Computed values

Task: estimate the DFT-PBEsol result for O diffusion along the coincidence interface of Ir(111) with N-terminated WC-type TaN(0001) (16:13 coincidence cell, rotation angle 13.9°, TaN strained by 2.7% and 2.7%) (remark: the same calculation in r2SCAN missed its lab check; an idealized interface; metastable, as the host can rebuild around the defect; some host atoms leave their sites in the lowest form).
Answer: diffusion barrier of interstitial O along [-101] 1.84 eV and diffusion barrier of interstitial O along [1-21] 1.84 eV